1. Fe3In2 in R-3m: PBEsol lattice constant a 5.218 Å, c-axis length 19.40 Å, density ρ 8.652 g/cc, ⟨d_NN⟩ 2.530 Å, minimum first-shell distance around Fe 2.430 Å, maximum first-shell Fe–neighbour separation r_max 2.802 Å
2. ScInO3 in R3c, -1.2% biaxial strain in the (0001) plane: PBEsol lattice constant a 5.335 Å, c-axis length 14.59 Å, density ρ 5.755 g/cc, ⟨d_NN⟩ 2.060 Å, minimum first-shell distance around Sc 2.046 Å, maximum first-shell Sc–neighbour separation r_max 2.181 Å
3. InGaAsSb in P3m1: PBEsol lattice constant a 4.292 Å, c-axis length 7.145 Å, density ρ 5.554 g/cc, ⟨d_NN⟩ 2.608 Å
4. Cd3CTe in Pmmm, at 1 GPa: PBE lattice constant a 3.804 Å, c-axis length 7.030 Å, density ρ 6.808 g/cc, ⟨d_NN⟩ 2.438 Å, relative volume change -1.953 %
5. Ga3AlN2P2 in P3m1: PBEsol lattice constant a 3.480 Å, c-axis length 11.65 Å, density ρ 4.433 g/cc, ⟨d_NN⟩ 2.062 Å
6. LuTiFe11 in Imm2: PBE lattice constant a 4.713 Å, cell parameter along the b axis 8.341 Å, c-axis length 8.468 Å
7. Hf2TiSe6 in Immm: PBE lattice constant a 4.850 Å, cell parameter along the b axis 6.571 Å, c-axis length 12.80 Å, density ρ 7.152 g/cc, ⟨d_NN⟩ 2.738 Å
8. Tl4Ga4SSe7 in P3m1, at 2 GPa: PBE+D3(BJ) lattice constant a 3.874 Å, c-axis length 31.28 Å, density ρ 6.869 g/cc, ⟨d_NN⟩ 2.558 Å, mean bond length between the Tl site and its 4 nearest neighbours 2.670 Å
9. HfSn3Se6S2, two-dimensional structure: PBEsol lattice constant a 7.514 Å, cell parameter along the b axis 12.98 Å, ⟨d_NN⟩ 2.641 Å, vertical distance between the top and bottom atoms 3.228 Å, minimum first-shell distance around Sn 2.613 Å, maximum first-shell Sn–neighbour separation r_max 2.708 Å
10. Sb4Se3Te3, two-dimensional structure: r²SCAN lattice constant a 4.165 Å, cell parameter along the b axis 7.220 Å, ⟨d_NN⟩ 2.906 Å, vertical distance between the top and bottom atoms 7.151 Å
11. NaLiMn2S4 in Pm, -1.5% biaxial strain in the (001) plane: PBE lattice constant a 6.510 Å, cell parameter along the b axis 3.828 Å, c-axis length 6.905 Å, density ρ 2.587 g/cc, ⟨d_NN⟩ 2.302 Å, minimum first-shell distance around Li 2.316 Å
12. CoNiAl2 in P2_1, at 9 GPa: r²SCAN lattice constant a 4.494 Å, cell parameter along the b axis 4.490 Å, c-axis length 4.501 Å, density ρ 6.274 g/cc, ⟨d_NN⟩ 2.341 Å, minimum first-shell distance around Al 2.326 Å
13. TiSn3O8 in Immm, -4.5% uniaxial strain along [100]: PBE lattice constant a 6.069 Å, cell parameter along the b axis 6.866 Å, c-axis length 6.879 Å, density ρ 6.164 g/cc, ⟨d_NN⟩ 2.007 Å, minimum first-shell distance around Ti 1.950 Å
14. Fe3Co3Pb2C2 in Pmmm, +0.5% biaxial strain in the (100) plane: PBEsol lattice constant a 3.834 Å, cell parameter along the b axis 3.883 Å, c-axis length 7.773 Å, density ρ 11.23 g/cc, ⟨d_NN⟩ 2.088 Å, minimum first-shell distance around Fe 1.917 Å
15. Cd2PI in R3m, -0.75% biaxial strain in the (0001) plane: PBEsol lattice constant a 4.308 Å, c-axis length 22.72 Å, density ρ 5.222 g/cc, ⟨d_NN⟩ 2.579 Å, minimum first-shell distance around P 2.436 Å, maximum first-shell P–neighbour separation r_max 2.491 Å
16. Ga6AlSb7 in Imm2, at 3 GPa: r²SCAN lattice constant a 4.277 Å, cell parameter along the b axis 29.90 Å, c-axis length 6.033 Å, density ρ 5.585 g/cc, ⟨d_NN⟩ 2.613 Å, minimum first-shell distance around Al 2.625 Å
17. TiNbSi4 in F222, -0.75% uniaxial strain along [001]: PBEsol lattice constant a 4.791 Å, cell parameter along the b axis 8.263 Å, c-axis length 8.503 Å, density ρ 4.994 g/cc, ⟨d_NN⟩ 2.521 Å, minimum first-shell distance around Nb 2.560 Å
18. Au2AgSn in P-6m2: r²SCAN lattice constant a 4.259 Å, c-axis length 5.547 Å, density ρ 11.82 g/cc, ⟨d_NN⟩ 2.780 Å, minimum first-shell distance around Sn 2.832 Å, maximum first-shell Sn–neighbour separation r_max 2.832 Å
19. Pb3ZrTi2O9 in Cm: PBEsol lattice constant a 10.11 Å, cell parameter along the b axis 5.600 Å, c-axis length 6.974 Å, density ρ 8.024 g/cc, ⟨d_NN⟩ 2.011 Å, lattice angle β of the conventional cell 92.77 °
20. La5N4Sb in C2/m, -1% biaxial strain in the (010) plane: PBEsol lattice constant a 12.18 Å, cell parameter along the b axis 3.710 Å, c-axis length 10.77 Å, density ρ 6.681 g/cc, ⟨d_NN⟩ 2.538 Å, minimum first-shell distance around N 2.389 Å
21. MnO2 in P42nm, at 8 GPa: r²SCAN lattice constant a 4.341 Å, c-axis length 2.837 Å, density ρ 5.401 g/cc, ⟨d_NN⟩ 1.846 Å, minimum first-shell distance around Mn 1.846 Å, maximum first-shell Mn–neighbour separation r_max 1.870 Å [experiment: MnO2 (pyrolusite (beta, rutile type), P42/mnm) at ambient pressure: density = 5 g/cm³ (approximate value)]
22. InAl2Sb3 in P3m1, +1.5% uniaxial strain along [1-100]: PBE lattice constant a 4.544 Å, c-axis length 10.99 Å, density ρ 4.556 g/cc, ⟨d_NN⟩ 2.722 Å, minimum first-shell distance around Al 2.687 Å, maximum first-shell Al–neighbour separation r_max 2.755 Å
23. MnCo in P-6m2, -1.5% uniaxial strain along [0001]: r²SCAN lattice constant a 2.450 Å, c-axis length 3.856 Å, density ρ 9.434 g/cc, ⟨d_NN⟩ 2.391 Å, minimum first-shell distance around Mn 2.391 Å, maximum first-shell Mn–neighbour separation r_max 2.450 Å
24. KNbO3 in Amm2, -2.25% biaxial strain in the (100) plane: PBEsol lattice constant a 4.004 Å, cell parameter along the b axis 5.551 Å, c-axis length 5.568 Å, density ρ 4.830 g/cc, ⟨d_NN⟩ 2.097 Å, minimum first-shell distance around O 1.913 Å [experiment: KNbO3 (perovskite, Amm2): a = 4.007 Å (on the paper's own axes); unstrained KNbO3 (orthorhombic, Amm2): density = 4.617 g/cm³]